* HfZr7O4 [Cm]: MACE-MPA-0 (machine-learned potential) (remark: doubtful) excess enthalpy over a mechanical mixture of Pnnm Zr2O and Pnnm Hf2O 9.084 meV/atom